## bare W(110) vs. amorphous Si3N4, NH2 and NH densities 4.3 and 4.3 nm⁻², initial uptake of HfCl4 after the inhibitor CF3COOH (100 Pa; a full layer wherever it stays), precursor at 10 Pa
transition-state theory on optB88-vdW//r2SCAN+rVV10 (no better than guessing on published processes) results
remark: r2SCAN+rVV10 missed its lab check on sticking probabilities; first steps on ideal surfaces, not a film's selectivity; one patch of a glass that a learned potential made; the slab has a lower form; this approach missed its lab check on selectivity; uptake on Si3N4 is rough; uptake on W(110) is rough
log10 of the uptake rate on W(110) over that on Si3N4 (150 °C): 8.9